Simulation summary

- PbHgInF7 in #8: DFT-HSE06 formation enthalpy -2.18 eV/atom
- CrB-type YCo in Cmcm: DFT-r2SCAN formation enthalpy -0.10 eV/atom